Simulation summary

r²SCAN run on NbN (P6̄m2), rhenium diffusing by the vacancy mechanism, on Nb's site, paired with a vacancy of Nb finished: Bader atomic charge of rhenium in the transition-state configuration = 1.17 e, magnetic moment of Re at the transition state = 0.04 Bohr magnetons, V_rel (saddle point) = -4.0 Å³, d_min(Re-N) at the TS = 2.10 Å
r²SCAN ΔSCF on r²SCAN+rVV10 geometries run on pristine platinum (111) substrate, N atom (in H3NSi3; bonded to 3 Si, and to Pt of the surface) of reacted trisilylamine (split into H3NSi3 (on Pt) and 6 × H (on Pt)), coverage 0.94 per nm² (remark: not checked against measurements; other products may be lower) finished: N 1s BE shift from N with 3 bonded Si neighbors in SiH₃(NSi₂H₆) vapor (WF of the adsorbate-free surface added) = -1.08 eV, nitrogen 1s chemical shift (initial-state part, relative to nitrogen bonded to 3 Si in SiH₃(NSi₂H₆) vapour, after adding the work function of the surface without adsorbates) = 2.28 eV, final-state (FS) term of the N 1s CLS (ref. N bound to 3 Si in SiH₃(NSi₂H₆) gas, adsorbate-free surface WF added) = -3.36 eV